Calculated properties

Q: What does r2SCAN on r2SCAN+rVV10 geometries give for a C atom (bonded to 2 C and Si, and to Mo of the surface) of intact adsorbed SiPh(OMe)3 on Mo(110) (clean surface) (θ = 0.65 nm⁻²)?
A: The Bader charge of C (ground state) is -0.95 e, the Bader charge of C (with the core hole, counting its charge) is -1.59 e and the adsorbate's gain of Bader electrons with the core hole (which overstates the charge transfer) is 0.83.

Task: estimate the DFT-PBEsol result for randomly placed P atoms on Al sites in Al3Sc in Pm-3m (5.8 defects per 100 lattice sites, i.e. 8% of the Al sublattice).
Answer: typical distance from P to the nearest P 3.48 Å, typical distance from P to the nearest Sc 2.72 Å, typical distance from P to the nearest Al 2.76 Å, typical distance from Sc to the nearest Sc 3.90 Å, typical distance from Sc to the nearest Al 2.83 Å and typical distance from Al to the nearest Al 2.83 Å

Task: estimate the RPBE-D3//r2SCAN+rVV10 result for CH4 adsorbed on fluorinated anatase TiO2(001) with 4.7 terminal F per nm² (intact molecule, surface coverage 0.78 nm^-2) (remark: not checked against measurements; the real surface's reconstruction is left out).
Answer: adsorption energy (negative if bound) -0.21 eV

Task: estimate the rev-vdW-DF2 result for Ir(acac)3* -> Ir(CH3C(O)CC(CH3)O)(acac)2* + H* on Ir(211), NH precoverage 5.5 per nm² (1.82 nm² cell, acac: acetylacetonate) (remark: this method missed its lab check on clean surfaces' barriers; the layer rearranges into a higher form than its reference, and a lower one may exist; the search may have missed a lower arrangement of the layer; any barrier to entering the layer is left out).
Answer: energy of the transition state relative to the gas-phase reactant -0.42 eV

Q: What does DFT-r2SCAN give for the Ti-Ti pair (Ti on Rh's site) in Rh in Fm-3m (108-atom host supercell) (remark: this method missed its lab check on indium's pairs in Cu and Ag; the interaction reaches far, so further shells and periodic images may matter)?
A: The binding energy (of the most stable configuration found, positive if they attract) is -0.071 eV.

Q: What does LAK on r2SCAN geometries give for an O atom (bonded to 1 In and 2 Ga; 3.69 Å from the defect) at an O vacancy holding one H (charge +1; as H on metal; the missing O was bonded to 2 In, 1 Ga and 1 Zn; nearest metals Ga at 2.1 Å, In at 2.2 Å, Zn at 2.3 Å, In at 2.9 Å and Ga at 3.5 Å) in amorphous In-Ga-Zn-O (In:Ga:Zn = 2:3:1) (remark: such values missed their lab check; a learned potential made the glass)?
A: The quadrupole coupling C_Q of ¹⁷O is 4.90 MHz.

Task: estimate the r2SCAN on HSE06 geometries result for Bi on Y's site in cubic Y2O3 in Ia-3 (charge -1, spin 1/2, on the Y site with 6 O at a mean 2.28 Å, about C3 symmetry, nucleus: Bi with 6 O at 2.37 to 2.61 Å, part of the defect and with the most spin) (remark: this charge is never the stable one).
Answer: net spin on the atom (in its Voronoi cell) 0.452 electrons

Q: What does PBEsol ΔSCF on r2SCAN+rVV10 geometries give for a surface As atom (bonded to 3 Ga, and to Mo of the adsorbate; 0.2 Å below the adsorbate-free surface's top heavy atom) beside intact adsorbed MoF6 on clean GaAs(110) (θ = 0.74 nm⁻²) (remark: its lab check passed, but had no case like this; its calibration, in a metal, may not carry over)?
A: The core-level As 3d5/2 binding energy (from the vacuum level of the adsorbate-free surface, calibrated to one measured line) is 45.96 eV.

Task: estimate the r2SCAN + T-matrix and Boltzmann transport result for interstitial C in beta-Ga2O3 in C2/m (charge +4, no free-carrier scattering, 1e20 defects/cm³) (remark: this method missed its lab check on dopants that give free carriers; the defect's scattering is probably a little low; the longest shear waves are probably too slow).
Answer: mean phonon-defect scattering rate from the force-constant change alone (1 THz) 560 ns⁻¹

Q: What does r2SCAN ΔSCF on HSE06 geometries give for a Si atom (bonded to 1 S at 2.15 Å and 3 Si at 2.30 to 2.36 Å; bonded to the added S; 0.9 Å into the Si from the interface) at a Si dangling bond (backed by three Si, a centre of the Pb family) with added SH (charge 0; 0.3 Å into the amorphous SiO2 from the interface) in a stack of SiO2/Si(001) (model 3) (remark: atoms' shifts narrowly missed their lab check; one small model of the interface; the frozen core made Si's shifts 12% too large in test molecules)?
A: The core-level Si 2p binding-energy shift (relative to the same atom without the defect) is 0.32 eV.

Q: What does rev-vdW-DF2//r2SCAN+rVV10 give for the reaction Co* + Cl* + HBr(g) → CoBr* + HCl(g) at the added Co atom (originally bonded to 4 Cl) on (10-14) CoCl2 with one additional CoCl2 unit (1.49 nm² slab cell) (remark: not checked against measurements)?
A: The reaction energy of the ligand's uptake is -0.15 eV.

Task: estimate the r2SCAN+rVV10 result for antipolar orthorhombic (Pbca) Hf0.5Zr0.5O2 with La on 12.5% of the cation sites and compensating vacancies on 3.12% of the O sites (clamped to the polar phase's (001) plane at -2% biaxial strain, in its own lowest orientation, one quasi-random Hf14Zr14La4O62 cell).
Answer: effective coordination number of La 7.0, mean bond length of La 2.421 Å, effective coordination number of Hf 6.6, mean bond length of Hf 2.127 Å, effective coordination number of Zr 6.5 and mean bond length of Zr 2.138 Å